Computed values

Compound	Space group	Case	Theory	Result
francium iron fluoride FrFeF6	R-3m	constrained to the FrRuF6 lattice	HSE03	magnetic moment 0.4 μB/atom
Al1 In7 N4 P4	P3m1	-	PBEsol	volume 19 Å³/atom